Simulation summary

When PbSe₄Sr₄Te (No. 87) is calculated with DFT-r2SCAN, the ΔHf is -1.97 eV atom⁻¹.
We ran rVV10 on TiMo3S2Se6 (P3m1) and found that its ΔHf is -0.76 eV atom⁻¹.
When GaOPSSe₂ (No. 1) is calculated with MACE-MPA-0 (machine-learned potential), the ΔHf is -0.74 eV atom⁻¹.
When strontium cobalt germanide (Sr₂Co₃Ge) (No. 166) is calculated with DFT-r2SCAN (remark: doubtful: it relaxed to a cell whose proportions differ from the given one's by over 8%), the ΔHf is 0.15 eV atom⁻¹.
When Ti₂ZrAl₆ intermetallic (No. 191) is calculated with revTPSS, the ΔHf is -0.34 eV atom⁻¹.
When BIn₄PSb₄ (No. 160) is calculated with DFT-PBEsol, the ΔHf is 0.30 eV atom⁻¹.
When rubidium thallium tantalum selenide (Rb₂TlTaSe₄) (No. 121) is calculated with DFT-r2SCAN, the ΔHf is -1.13 eV atom⁻¹.
When calcium aluminum bismuth oxide (Ca₂AlBiO₆) (No. 146) is calculated with MACE-MPA-0 (machine-learned potential), the ΔHf is -2.43 eV atom⁻¹.
We ran DFT-PBEsol on hafnium zinc gallium carbide (Hf₄ZnGaC₂) (No. 187) and found that its ΔHf is -0.69 eV atom⁻¹.
When ZnHg4S4Te (I-4) is calculated with mBEEF, the ΔHf is -0.30 eV atom⁻¹.
We ran optB88-vdW on AgBaHfNaSe₄ (No. 82) (remark: doubtful: it includes the strain energy of another functional's geometry) and found that its ΔHf is -1.25 eV atom⁻¹.
When AlBLi₂Se₄ (No. 82) is calculated with SOGGA11 (remark: doubtful: it includes the strain energy of another functional's geometry), the ΔHf is -0.73 eV atom⁻¹.
We ran DFT-PBEsol on Cd₄Mg₂SeTe₅ (No. 156) and found that its ΔHf is -0.56 eV atom⁻¹.
When BCa₂ClN₂ (No. 166) is calculated with DFT-r2SCAN, the ΔHf is -1.77 eV atom⁻¹.
When rubidium silver gallium fluoride (RbAgGaF₅) (No. 47) is calculated with DFT (LDA), the ΔHf is -2.37 eV atom⁻¹.
We ran r2SCAN+SOC on silver tin antimonide (Ag₄SnSb) (No. 123) and found that its ΔHf is 0.11 eV atom⁻¹.